Calculated properties

crystal & symmetry & method & remark & ΔH$_{f}$ [eV per atom] \\
\hline
ordered Bi$_{2}$Se$_{1.5}$Te$_{1.5}$ & R$\bar{3}$m & LDA & doubtful: it includes the strain energy of another functional's geometry & -0.31 \\
RbIrSbO$_{6}$ & P312 & r2SCAN & - & -1.27 \\
W2Co3Cu & R-3m & LAK & doubtful: it includes the strain energy of another functional's geometry & 0.17 \\
chromium cobalt boride (CrCo$_{2}$B$_{4}$) & Immm & PBEsol & - & -0.47 \\
Pt-Pd-Zn compound PtPd$_{4}$Zn$_{5}$ & P4/mmm & HSE06 & doubtful: it includes the strain energy of another functional's geometry & -0.71 \\
Sr2FePbO6 & I4/m & PBEsol & not the ground state & -1.88 \\
La$_{2}$Hf$_{2}$O$_{5}$Se$_{2}$ & I4/mmm & SevenNet-0 (machine-learned potential) & - & -3.11 \\
Ti$_{5}$TaSiC$_{3}$ & P3m1 & PBEsol & - & -0.57 \\
Sc-Mn-Cu-Al compound Sc$_{2}$MnCuAl$_{4}$ & Amm2 & SevenNet-l3i5 (machine-learned potential) & - & -0.44 \\
hafnium tantalum tungsten silicide (HfTaW$_{2}$Si$_{4}$) & Pmmm & PET-OMat-S (machine-learned potential) & - & -0.08 \\
ordered MgPb$_{2}$I$_{5.5}$Br$_{0.5}$ & Pm & LDA & doubtful: it includes the strain energy of another functional's geometry & -1.08 \\
TiTaNiSi5 & P4/mmm & WC & doubtful: it includes the strain energy of another functional's geometry & -0.21 \\